Calculations on MoPt (P6̄m2) (-1% (0001) biaxial strain) with DFT-LDA yield a density of states within about 0.2 eV of the Fermi level of 0.748 states/eV per atom and a mean Fermi velocity of 5.804 10⁵ m/s.
Calculations on beta-LiAl (+2% uniaxial deformation along [001]) with PET-OMAD-S (machine-learned potential) yield a volume of 16 Å³/atom.